Calculated properties

1. the reaction MoCp2* + O* → Mo(cyclo[CCHCHCHCH])(Cp)* + OH* on Mo(111): harmonic transition-state theory on rev-vdW-DF2 (remark: this method missed its lab check on barriers; a lower minimum than the products' lies just after the saddle) base-10 logarithm of the per-site reverse rate constant in s⁻¹ at 300 °C and unit coverages 8.2